Computed values

1. Sc5Sn (Cmmm), (100) surface: DFT (r2SCAN) E_vac − E_F 3.32 eV
2. GdScO2 (R-3m, rhombohedral), silicon interstitial (Si_{i}): DFT (r2SCAN) volume occupied by a single inserted Si atom 8.7 Å3, M_tot(host cell + one Si atom) − M_tot(host cell) 1.65 μB
3. ErNiAl (P-62m): DFT (r2SCAN) transport spin polarisation P_t (negative for minority spin) 0.00 %, lowest Drude plasma frequency in any crystal direction 3.43 eV, largest principal value of the plasma frequency tensor 5.35 eV, electron mean free path–resistivity product λρ_0 12.2 10⁻¹⁶ Ω m², resistivity times electron mean free path along the axis where the product is smallest 7.8 10⁻¹⁶ Ω m², ρλ figure of merit along the least favorable axis 16.9 10⁻¹⁶ Ω m²
4. Ca3Ga2Ge4O14 (C2, monoclinic), neutral vacant oxygen site (VO): DFT (r2SCAN) net moment change per monovacancy (ΔM_vac) 0.00 μB